Computed values

* cubic Rb₂S, electrons as charge carriers: HSE06+SOC Seebeck coefficient at 900 K (doping 1e+18 per cm³) -504 μV/K, Seebeck coefficient at 900 K (doping 1e+19 per cm³) -308 μV/K, Seebeck coefficient at 900 K (doping 1e+20 per cm³) -132 μV/K
* SnZnLa₂S₅ (Cmc2₁), valence-band holes: r2SCAN+SOC (remark: The undoped crystal's own electrons and holes change the coefficient by 10 μV/K or more up to 10¹⁹ per cm³ at 900 K, and the second set's often at heavier doping and lower temperature too. Those values hang on the gap, and on giving electrons and holes the same relaxation time. r2SCAN usually makes a gap too narrow. HSE06 gives these bands a gap of 1.09 eV) Seebeck coefficient at 900 K (doping 1e+18 per cm³) 111 μV/K, Seebeck coefficient at 900 K (doping 1e+19 per cm³) 472 μV/K, Seebeck coefficient at 900 K (doping 1e+20 per cm³) 316 μV/K, Seebeck coefficient at 900 K (doping 1e+21 per cm³) 134 μV/K